First-principles data

When GaN (P63mc) is measured, the electronic permittivity is 5.35 and the refractive index is 2.33 (wurtzite, visible range).
Q: What does PBEsol give for wurtzite gallium mononitride in P63mc?
A: The lowest zone-centre optic mode frequency (negative when imaginary) is 136.4 1/cm, the average high-frequency dielectric constant is 5.902 and the polarization-averaged long-wavelength refractive index is 2.429.

Task: estimate the PBE result for an ultrathin sheet of nickelous iodide.
Answer: lowest zone-centre optic mode frequency (negative when imaginary) 71.77 1/cm

Q: What does Stillinger-Weber (force field) give for Cd4SeTe3 in P3m1?
A: The lowest zone-centre optic mode frequency (negative when imaginary) is 37.76 1/cm.

Task: estimate the RPBE result for cubic CsO4Cl in F-43m (+3.6% equibiaxial strain in (111)).
Answer: lowest zone-centre optic mode frequency (negative when imaginary) -34.96 1/cm

Task: estimate the PET-OMat-S (machine-learned potential) result for Ga5AlN5Sb in P3m1.
Answer: lowest zone-centre optic mode frequency (negative when imaginary) 37.22 1/cm

Task: estimate the PBE result for RbCd2AsS in I-4m2.
Answer: lowest zone-centre optic mode frequency (negative when imaginary) 21.71 1/cm

Task: estimate the PET-OMat-S (machine-learned potential) result for B2 AuMg (+2.4% uniaxial strain parallel to [001]).
Answer: lowest zone-centre optic mode frequency (negative when imaginary) 184.5 1/cm

Q: What does r²SCAN give for WC-type niobium(III) nitride?
A: The lowest zone-centre optic mode frequency (negative when imaginary) is 520.6 1/cm.

Task: estimate the MACE-MPA-0 (machine-learned potential) result for GeSiO4 in Cmmm (+1.2% uniaxial strain parallel to [001]).
Answer: lowest zone-centre optic mode frequency (negative when imaginary) 194.7 1/cm

Q: What does MACE-MPA-0 (machine-learned potential) give for A15 Zr3Sn?
A: The lowest zone-centre optic mode frequency (negative when imaginary) is 91.82 1/cm.

Q: What does RPBE give for Li2PbNP in P4/mmm?
A: The lowest zone-centre optic mode frequency (negative when imaginary) is -63.70 1/cm.

Task: estimate the PBEsol result for Nb2CGa MAX phase in P63/mmc.
Answer: lowest zone-centre optic mode frequency (negative when imaginary) 83.12 1/cm

Q: What does optB88-vdW give for 2H-tungsten(IV) selenide (-1.2% uniaxial strain parallel to [0001])?
A: The lowest zone-centre optic mode frequency (negative when imaginary) is 22.81 1/cm.

Task: estimate the PBE result for Al4PAs2Sb in P3m1.
Answer: lowest zone-centre optic mode frequency (negative when imaginary) 47.19 1/cm

Task: estimate the SevenNet-l3i5 (machine-learned potential) result for Cs2WBr3I3 in R3m.
Answer: lowest zone-centre optic mode frequency (negative when imaginary) 22.84 1/cm

Task: estimate the PET-OMAD-S (machine-learned potential) result for Ga4InP3As2 in Cm.
Answer: lowest zone-centre optic mode frequency (negative when imaginary) 59.50 1/cm

Q: What does GFN1-xTB (tight binding) give for InGaN2 (indium gallium nitride) in P3m1?
A: The lowest zone-centre optic mode frequency (negative when imaginary) is 78.81 1/cm.

Q: What does PET-OMat-S (machine-learned potential) give for WSO6 in P6/mmm?
A: The lowest zone-centre optic mode frequency (negative when imaginary) is -556.1 1/cm.

Task: estimate the PBEsol result for GaAl2PAs2 in P3m1 (under 3 GPa).
Answer: lowest zone-centre optic mode frequency (negative when imaginary) 57.03 1/cm and average high-frequency dielectric constant 9.949

Task: estimate the PBEsol result for KCd4P3 (potassium cadmium phosphide) in R-3m.
Answer: lowest zone-centre optic mode frequency (negative when imaginary) 41.01 1/cm

Q: What does PET-OMAD-S+D3(BJ) (machine-learned potential) give for PbGeAs2 in R3m?
A: The lowest zone-centre optic mode frequency (negative when imaginary) is 18.80 1/cm.

Q: What does SevenNet-l3i5 (machine-learned potential) give for W3ReO12 in P4/mmm?
A: The lowest zone-centre optic mode frequency (negative when imaginary) is -43.08 1/cm.

Q: What does MACE-MPA-0 (machine-learned potential) give for AgLi7O4 (silver lithium oxide) in R-3m?
A: The lowest zone-centre optic mode frequency (negative when imaginary) is -89.31 1/cm.

Task: estimate the EAM (force field) result for TaMo in Cmmm (+2.25% biaxial strain in the (100) plane, other dimensions held).
Answer: lowest zone-centre optic mode frequency (negative when imaginary) 109.6 1/cm